{"compound": "CuIn31Sn16Se16", "space_group": "P2", "method": "r2SCAN+rVV10", "B0 [GPa]": 42}
{"compound": "Zr2CN", "space_group": "R-3m", "method": "r2SCAN+rVV10", "B0 [GPa]": 251}
{"compound": "GaSnTe", "space_group": "R-3m", "method": "r2SCAN+rVV10", "B0 [GPa]": 29}
{"compound": "Zr2PSe2", "space_group": "R-3m", "method": "r2SCAN meta-GGA", "B0 [GPa]": 38}